| Crystal | Case | Functional | Remark | Result |
|---|---|---|---|---|
| O-covered 4H-SiC(11$\bar{2}$0) (bare starting surface, 3.7 O nm⁻²) | reaction 1/2 O2(g) → O(surface), 1.07 nm² slab cell | rev-vdW-DF2//r2SCAN+rVV10 | r2SCAN+rVV10 missed its lab check on metals; a lower structure may exist; a rebuilt layer, which a real surface needn't reach | mean reaction energy (from zero up to this coverage) -4.03 eV; mean reaction energy (from 0.9 per nm² up to this coverage) -4.38 eV |
| Br-covered Si(111) at 5.2 Br atoms/nm², starting from the clean (2×2) reconstruction with adatoms and rest atoms | reaction Br(g) → Br(surface), 1.53 nm² slab cell | HSE06//r2SCAN+rVV10 | r2SCAN+rVV10 missed its lab check on metals; a rebuilt layer, which a real surface needn't reach | mean reaction energy (from zero up to this coverage) -3.35 eV |
| I adsorbed on clean Rh(111), coverage 5.4 nm⁻² | reaction I(g) → I(surface), 0.75 nm² slab cell | rev-vdW-DF2//r2SCAN+rVV10 | r2SCAN+rVV10 missed its lab check; r2SCAN+rVV10's magnetism here may be an artefact | mean reaction energy (from zero up to this coverage) -3.28 eV |
| O/H:Ge(100)-(2×1) (one H on every dimer atom, 18.8 O nm⁻²) | reaction O(g) → O(surface), 1.28 nm² slab cell | r2SCAN+rVV10 | this method missed its lab check on metals; a rebuilt layer, which a real surface needn't reach | mean reaction energy (from zero up to this coverage) -5.53 eV |